Computed values

the In5NP3As (11-20) surface [R3m] (6.1 Å film) was studied in DFT (PBEsol), where its ionization potential equals 5.1 eV.

Within HSE06 hybrid DFT, a (001) film of AuBiO2 (about 12 Å thick (on the ordered crystal's own axes), with Sb for the outermost Bi) is found to have an ionization potential of 5.8 eV.

Within vdW-DF-cx, the (001) surface of Ba2GaSe [Cmcm] (4.5 Å film) is found to have an ionization potential of 1.4 eV.

the Sr4BaO5 (010) surface [C2/m] (7.3 Å film) was studied in DFT (PBEsol), where its ionization potential equals 3.1 eV.

The (110) surface of Sr4O3F2 [C2/m] (10.2 Å film) was studied in EV93, where its ionization potential equals 3.2 eV.

When ZnSe (F-43m) is measured, the ionisation energy is 6.82 eV (vacuum-cleaved surface). the ZnSe (100) surface [Pmmn] (4.0 Å film) was studied in r2SCAN meta-GGA, where its ionization potential equals 6.3 eV.

Within TM, the BiCaO3 (010) surface [P2_1/c] (9.0 Å film) is found to have an ionization potential of 5.5 eV.

the AuLiH2 (11-20) surface [R-3m] (4.7 Å film) was studied in mTASK, where its ionization potential equals 5.1 eV.